Calculated properties

1. tetragonal stannous fluoride: PBEsol ΔHf -2.26 eV per atom [experimental value: SnF2 (monoclinic, C2/c): formation enthalpy -649 kJ/mol]
2. zinc-blende Sn0.5Ge0.5(110), film thickness: 11.0 Å, termination: H: PBEsol (remark: doubtful: it includes the strain energy of another functional's geometry) surface energy referenced to the bulk and molecular H2 0.432 J/m^2
3. tetragonal Sn4PbSe5(110) (I4/mmm, no. 139), 6.0 Å thin film: SevenNet-l3i5 (machine-learned potential) γ_surf 0.08 J/m^2
4. Pb7S6Se (C2/m): r2SCAN+rVV10 (remark: doubtful) electron effective mass m* 0.16 m_0